DFT results

Crystal & Symmetry & System & Functional & Remark & Calculated E$_g$ [eV] & expt. \\
\hline
monoclinic LaScW$_2$N$_6$ & C2/c, No. 15 & - & hybrid DFT (HSE06) & - & 3.14 & - \\
triclinic Ba$_2$Sc$_2$(B$_2$O$_5$)(BO$_3$)$_2$ & P$\bar{1}$, No. 2 & start: r²SCAN & GW (G0W0@r²SCAN) & - & 7.63 & - \\
GaAlN2 & I-42d & - & r²SCAN+rVV10 & - & 3.43 & - \\
tetragonal RbBaTaO$_4$ & P4/nmm, No. 129 & - & r²SCAN+rVV10 & - & 2.59 & - \\
hexagonal Li$_7$Ag$_2$As$_3$ & P6$_3$/mcm, No. 193 & - & r²SCAN+rVV10 & - & 0.00 & - \\
hexagonal WSi$_2$N$_4$ & P6$_3$/mmc, No. 194 & - & hybrid DFT (HSE06) & - & 2.97 & - \\
rhombohedral ordered SrTe$_{0.5}$Se$_{0.5}$ & R$\bar{3}$m, No. 166 & - & hybrid DFT (HSE06) & - & 2.51 & - \\
trigonal Hf$_2$CI$_2$ & P$\bar{3}$c1, No. 165 & - & hybrid DFT (HSE06) & - & 0.00 & - \\
InAlN2 & Pmc21 & - & DD-RSH-CAM with spin-orbit coupling & - & 2.92 & Al0.5In0.5N (alloy, wurtzite, P63mc): optical gap = 2.56 eV (film, sputtered on sapphire, degenerate n-type 10^20-10^21 cm-3, Burstein-Moss shifted) \\
Cs5Cu2In2ReSe10 & C2/c & - & r²SCAN+rVV10 & - & 0.41 & - \\
chalcopyrite ZnSnN$_2$ & I$\bar{4}$2d, No. 122 & - & hybrid DFT (HSE06) & - & 1.18 & - \\
hexagonal LiSr$_2$Zn$_2$As$_3$ & P6$_3$/mmc, No. 194 & - & r²SCAN+rVV10 & - & 0.47 & - \\
LuAuS2 & R-3m & - & hybrid DFT (HSE06) & - & 2.82 & - \\
tetragonal BaBeTe$_2$ & I$\bar{4}$2d, No. 122 & - & hybrid DFT (HSE06) & - & 1.56 & - \\
orthorhombic Ba$_3$Y$_2$Ag$_2$O$_5$Te$_2$ & Cmc2$_1$, No. 36 & - & TASK & - & 2.96 & - \\
In2P2Se3S5 & P2, #3 & - & HSE06+D3 & - & 2.75 & - \\
Ag16BiAl7B8Se32 & P-4 & - & r²SCANh & - & 1.96 & - \\
cubic Tl$_2$S & Fd$\bar{3}$m, No. 227 & - & hybrid DFT (HSE06) & - & 0.75 & Tl2S (R-3): band gap = 1.2 eV \\
tetragonal KIr$_2$HgPb$_5$ & I4/mcm, No. 140 & - & DFT (r2SCAN) & - & 0.00 & - \\
rhombohedral Tl$_{23}$Cd(P$_2$O$_7$)$_6$ & R3, No. 146 & - & DFT (r2SCAN) & - & 1.43 & - \\
tetragonal BaLaZr$_3$Ru$_2$SnSe & P4/nmm, No. 129 & - & DFT (r2SCAN) & - & 0.00 & - \\
triclinic NiV$_{11}$O$_{18}$ & P1, No. 1 & - & DFT (r2SCAN) & - & 0.00 & - \\
tetragonal K$_4$MgSi$_2$Se$_2$ & P$\bar{4}$2m, No. 111 & - & hybrid DFT (HSE06) & - & 1.15 & - \\
orthorhombic NdScNi & Pnma, No. 62 & - & BEEF-vdW & 4f levels left out & 0.00 & - \\
orthorhombic BeSiN$_2$ & Pmc2$_1$, No. 26 & - & hybrid DFT (HSE06) & - & 5.62 & - \\
rhombohedral TlNb$_3$O$_6$ & R$\bar{3}$, No. 148 & - & hybrid DFT (HSE06) & - & 0.80 & - \\
tetragonal Ni$_7$ZnP$_2$ & I4/mmm, No. 139 & - & hybrid DFT (HSE06) & - & 0.00 & - \\
cubic Hf$_3$W$_3$N & Fd$\bar{3}$m, No. 227 & - & DFT (r2SCAN) & - & 0.00 & - \\
α-VTeO$_4$ & - & - & hybrid DFT (HSE06) & - & 3.44 & - \\
triclinic LiGaSiTeSe$_3$ & P1, No. 1 & - & hybrid DFT (HSE06) & - & 2.91 & - \\
α-NaFeO$_2$ & R$\bar{3}$m, No. 166 & - & r²SCAN+U & - & 1.93 & - \\
CsYTe2 & R-3m & - & r²SCAN+rVV10 & - & 1.56 & - \\